When gaseous PH(NH2)⁺ (singlet, cation of: amidohydridophosphorus) is calculated with ωB97X-D3(BJ), the Hirshfeld charge on the P atom is 0.61 e, the Hirshfeld charge on the lone H on the central P is 0.07 e and the Hirshfeld charge on the amido ligand is 0.33 e.